Calculated properties

We ran DFT-r2SCAN on K2NiF4-type MnRb2F4 and found that its density is 4.05 g/cm³, its energy above competing phases is -5 meV/atom and its cohesive energy is 4.15 eV/atom. Measurements on it find a density of 3.95 g/cm³ (K2NiF4 type, 293 K, pycnometry).

We ran r2SCAN+rVV10 on MgO2H2 (C2, #5) and found that its density is 2.43 g/cm³, its energy above competing phases is 44 meV/atom and its cohesive energy is 4.30 eV/atom. In the lab, MgO2H2 (P-3m1) shows a cohesive energy of 2007 kJ/mol, or 4.16 eV per atom (standard enthalpy of atomisation). In the lab, MgO2H2 (brucite, P-3m1) shows a density of 2.37 g/cm³ (298 K).

We ran DFT-PBE on V5C2H4 (I4/mmm, #139) and found that its density is 5.31 g/cm³, its cohesive energy is 5.03 eV/atom and its states at Fermi level is 0.44 per eV per atom.

We ran r2SCAN+U+rVV10 on the calcium manganese indium oxide CaMnInO4 (C2, #5) and found that its density is 5.56 g/cm³ and its energy above competing phases is 28 meV/atom.

When Na13Zn4As3 (P-6m2) is calculated with DFT-PBE, the density is 2.31 g/cm³, the cohesive energy is 1.57 eV/atom and the states at Fermi level is 0.23 per eV per atom.

We ran DFT-r2SCAN on BeB4C2N2 (P1) and found that its density is 2.33 g/cm³ and its cohesive energy is 6.54 eV/atom.

When the sodium molybdenum oxide Na2Mo3O9 (P4/mmm, #123) is calculated with DFT-r2SCAN, the density is 4.67 g/cm³, the energy above competing phases is 19 meV/atom, the cohesive energy is 5.35 eV/atom and the states at Fermi level is 0.15 per eV per atom.

When MoSI (P-1, #2) is calculated with DFT-r2SCAN, the density is 5.65 g/cm³, the energy above competing phases is 133 meV/atom and the cohesive energy is 3.88 eV/atom.